Simulation summary

At the DFT (PBE) level, manganese aluminum carbide (Mn4Al3C2) (P4/mmm) shows a magnetic moment of 0.22 μB/atom.
At the DFT (PBEsol) level, Y2Sc2GaN5 (R3m) shows a density of 5.615 g/cm³, a mean distance to the nearest neighbour of 2.267 Å, a lattice constant a of 3.262 Å, a lattice constant c of 39.22 Å and a mean distance from the Ga site to its 6 nearest neighbours of 2.212 Å.
At the DFT (PBEsol) level, lead tin titanium oxide (Pb2SnTiO6) (P21/c) ((001) in-plane biaxial strain of +3%, no out-of-plane cell relaxation) shows a mean in-plane stress, positive in tension of 10.36 GPa.
According to HSE06@PBE, AlInPAs (Pmm2) ([001] axis strained by +1%, remaining dimensions unchanged) has a calculated smallest direct gap of 1.736 eV.
At the hybrid DFT (HSE06) level, a sheet of MoS2 shows a calculated smallest direct gap of 2.315 eV.
According to PBEsol+D3(BJ), bismuth magnesium tin oxide (Bi2MgSnO6) (P4/mmm) (remark: doubtful: the gap is so narrow that the bands may be inverted) has a hole mass (harmonic mean over directions) of 1.436 m_e.
At the PET-OMat-S (machine-learned potential) level, Al4PAs2Sb (Pmm2) shows a volume of 24.3 Å³/atom.
At the rev-vdW-DF2 level, Pb3TeO6 (Cmcm) shows a formation energy of -1.12 eV/atom.
At the DFT-LDA level, the Au-Cd-Sn compound Au3CdSn (P3m1) (applied [11-20]–[0001] shear of +2.4%) shows a density of states within about 0.2 eV of the Fermi level of 0.262 states/eV per atom, an energy relative to the unstrained cell of 1.185 meV/atom and a shear stress of 0.794 GPa.
According to DFT-LDA, alpha-GeSe has a formation energy of -0.23 eV/atom. As measured, it has a formation enthalpy of -50.3 kJ/mol, or -0.261 eV/atom (298.15 K, fluorine combustion calorimetry).
According to DFT (PBE), CSi3 (C2) has a density of 2.647 g/cm³, a mean distance to the nearest neighbour of 1.933 Å, a lattice constant a of 6.758 Å, a lattice constant b of 5.694 Å, a lattice constant c of 6.863 Å and a β of the conventional cell of 113.8 °.
At the DFT (PBE) level, M'-TaLuO4 ([010] axis strained by +2%, remaining dimensions unchanged) shows an electron effective mass of 2.00 m_e.